DFT results

rhombohedral Y2Si7O2 (R-3m, no. 166) by GGA-PBEsol -> bulk modulus K 99 GPa
orthorhombic Tb5O4F7 (Aem2, no. 39) by r²SCAN -> crystal density 7.79 g/cm^3, formation energy with respect to competing phases 25 meV/atom
tetragonal Al2Co4FeSc (I41/amd, no. 141) by GGA-PBEsol -> cell volume per atom 12 Å³/atom
Ta2WAu3 (P4/mmm) by r²SCAN -> G-modulus 67 GPa, elastic modulus 182 GPa
cubic YSr7O8 (Fm-3m, no. 225), spin-orbit: if heavy by r²SCAN -> minimum over directions of the phonon-limited resistivity ρ at 300 K (r2SCAN, with SOC correction if any) 34.16 μΩ·cm, r2SCAN electrical resistivity anisotropy ratio (max/min, including any SOC correction) 1.00, ρ_ph(77 K) from Ziman's formula (r2SCAN, with any SOC correction) 2.85 μΩ·cm, relative temperature coefficient of the electron-phonon resistivity, d(ln ρ)/dT, at 300 K 0.413 % per K, r2SCAN Drude scattering time τ of electrons at 300 K, including any SOC correction 16.8 fs, Drude plasma energy at the r2SCAN level, with any correction for the spin-orbit interaction 2.92 eV
YC (C2/m) by vdW-DF3-opt2 -> cell volume per atom 19 Å³/atom
triclinic SnNH3ICl (P-1, no. 2) by rev-vdW-DF2 -> crystal density 3.67 g/cm^3, formation energy with respect to competing phases -8 meV/atom
Rb12Th6Se19 (Cm) by r2SCAN+rVV10 -> cell volume per atom 35 Å³/atom